DFT results

formula, space group, system, theory, result, lab value
zinc manganese oxide ZnMn4O5, "I-4m2, tetragonal", -, r²SCAN+U, calculated lowest direct bandgap 1.07 eV, -
As1 Cr1 O4, "Cmcm, orthorhombic", element: Cr, PBEsol+U+V, average linear-response Hubbard U 6.66 eV; average metal–ligand intersite Hubbard V from linear response 1.14 eV; fraction of d character at the top of the valence band in PBEsol+U+V 7 %, -
GdCu3S3, R-3, -, r2SCAN, calculated Eg 1.49 eV, GdCu3S3 (monoclinic): band gap = 1.62 eV (conductivity)
cobalt iron selenide CoFeSe4, "P21/c, monoclinic", -, r2SCAN, mass density 7.21 g cm⁻³; E_coh 3.53 eV/atom; N(EF) 0.28 per eV per atom, -